DFT results

4H-carborundum, pair made of a F dopant on a C site and an O interstitial, 4H polytype, charge 0, spin 1/2, on the quasi-cubic site of C, about Cs symmetry, nucleus: C with 4 Si at 1.87 to 1.89 Å, 4.54 Å from the atom with the most spin, mean of 2 alike by r2SCAN on HSE06 geometries (remark: probably depends on the cell's size; in a test radical the isotropic part was over 25% off the all-electron value) => A_iso(¹³C) 17.0 MHz, b(¹³C) (where A∥ = a + 2b) 0.46 MHz